formula & system & theory & remark & result \\
\hline
a shorted capacitor of polar (Pca21) ZrO2 (001) between N-ended MoN(0001) electrodes & 8 cation planes thick, NiAs-type MoN strained to fit the film, abrupt single-domain model, polarization counted from cubic fluorite & r2SCAN+rVV10 & not checked against measurements; the electrode is strained by up to 7.6%; an electrode reconstructed & normalized out-of-plane polarization P/P$_{bulk}$ in the middle of the film 137 % \\
elemental silicon & complex of germanium at a substitutional site and zinc at a substitutional site, charge -1, spin 1/2, about Cs symmetry, nucleus: Ge with 3 Si at 2.38 to 2.39 Å and 1 Zn at 2.55 Å, part of the defect and with the most spin & HSE06 & sensitive to the k-mesh & Voronoi spin population of the atom 0.316 electrons; site-projected net spin of s character (PAW sphere) 0.020 electrons; l = 1 component of the spin population in the atom's PAW sphere 0.176 electrons; d-orbital spin population in the atom's PAW sphere 0.001 electrons \\